- K4GaI5 (space group I4): PBEsol elastic Debye temperature 128.4 K
- monoclinic TeBr3 (space group Cm), at 2 GPa: HSE06+D3 lattice constant a 6.588 Å, lattice constant b 11.41 Å, lattice constant c 6.940 Å, density 4.927 g/cm³, mean distance to the nearest neighbour 2.610 Å, shortest distance from Br to its first shell of neighbours 2.539 Å
- zinc blende gallium(III) antimonide, biaxial ε∥ = +0.8%, (111) plane: HSE06 calculated smallest direct gap 0.661 eV [expt.: unstrained GaSb (F-43m): band gap 0.73 eV (298 K)]
- monoclinic aluminium monoselenide (AlSe) (space group C2/m): rev-vdW-DF2 (remark: without LO-TO splitting) top optical phonon 450 cm⁻¹